Computed values

r2SCAN+D3(BJ)-ATM run on trigonal Hf3ZrC2Sn2 (11-20) surface [P3m1, No. 156], t_film = 8.3 Å finished: work function = 3.66 eV
r2SCAN+rVV10 run on rhombohedral RhCr2N (11-20) surface [R3m, No. 160], t_film = 4.0 Å finished: work function = 4.29 eV